Computed values

compound & symmetry & case & theory & remark & isotropic part of the zinc-67 hyperfine coupling [MHz] & ⁶⁷Zn anisotropic hyperfine constant b (A∥ = a + 2b) [MHz] \\
\hline
wurtzite ZnO & P6$_3$mc & missing Zn atom, charge -1, spin 1/2, about Cs symmetry, nucleus: Zn with 4 O at 1.96 to 1.98 Å, 3.56 Å from the atom with the most spin & DD-PBE0 on HSE06 geometries & the isotropic part lacks core polarization & -1.90 & -0.11 \\
ZnGaInO$_4$ & P2/m & Hf on the In site paired with a missing Zn atom, Ga and Zn ordered in rows, charge 0, spin 1/2, on the In site with 6 O at a mean 2.19 Å, about C1 symmetry, nucleus: Zn with 4 O at 1.97 to 1.99 Å, 1.99 Å from the atom with the most spin & PBEsol on HSE06 geometries & this charge is never the stable one; the isotropic part lacks core polarization & -14.1 & -1.65 \\